Calculated properties

1. Sc2CoZn16 in R3m: r²SCAN Zn–Zn nearest-neighbor distance 2.48 Å, nearest-neighbour bond length d(Co–Zn) 2.54 Å, nearest-neighbour bond length d(Sc–Co) 2.91 Å, nearest-neighbour bond length d(Sc–Zn) 2.99 Å
2. KTiVBr<sub>6</sub> in C2/c: r2SCAN+U+rVV10 average K Bader charge 0.86 e, average Ti Bader charge 1.81 e, average V Bader charge 1.36 e, average Br Bader charge -0.67 e
3. Zr<sub>4</sub>Mo<sub>2</sub>Sn<sub>3</sub>C<sub>3</sub> in C2/c: r²SCAN DOS at the Fermi level (SOC included) 0.52 per eV per atom
4. Ba<sub>4</sub>CaB<sub>3</sub>N<sub>6</sub> in Im-3m: r²SCAN average Ba Bader charge 1.37 e, average Ca Bader charge 1.52 e, average B Bader charge 2.06 e, average N Bader charge -2.20 e
5. Na2SrBr2Cl2 in C2/m: r2SCAN+rVV10 average volume per atom 28.7 A^3/atom
6. ZnMnAs2O7 in P21/c: r2SCAN+U C<sub>44</sub> 55.7 GPa, C<sub>55</sub> 39.5 GPa, C<sub>66</sub> 37.5 GPa, C<sub>15</sub> -0.3 GPa, C<sub>25</sub> -13.1 GPa, C<sub>35</sub> -14.1 GPa
7. Pt<sub>3</sub>Ag in R-3m: r²SCAN Ag–Ag nearest-neighbor distance 2.77 Å, Pt–Pt nearest-neighbor distance 2.77 Å
8. RbPbInCl<sub>6</sub> in P-31c: r2SCAN+rVV10 energy separation ΔE to the next valence band 0.00 eV
9. NbNi9As2 in P4/mmm: r²SCAN interband part of Im ε(ω) at a photon energy of 3 eV 17, interband part of Im ε(ω) at a photon energy of 5 eV 9.6
10. Ca2Ag in P-62m: r²SCAN ω<sub>p</sub> 3.53 eV, rms Fermi velocity ⟨v_F²⟩^(1/2) 4.39 ×10⁵ m/s, ρ<sub>0λ</sub> product 18.4 ×10⁻¹⁶ Ω m², smallest principal plasma frequency 3.22 eV, maximum plasma frequency 4.09 eV, resistivity × MFP along the best axis 14.6 ×10⁻¹⁶ Ω m²
11. PbICl in Pnma: r2SCAN+rVV10 occupation n_6s per Pb atom 2.0, occupied Pb 6s band center relative to the valence band maximum -6.63 eV, occupation n_6p per Pb atom 1.4, occupation n_5p per I atom 5.3, occupied I 5p band center relative to the valence band maximum -1.00 eV, occupation n_3p per Cl atom 5.5
12. TaVRuAl in F-43m: r²SCAN reflectivity at 450 nm 56 %, reflectivity at 550 nm 53 %, reflectivity at 633 nm 54 %, reflectivity at 650 nm 56 %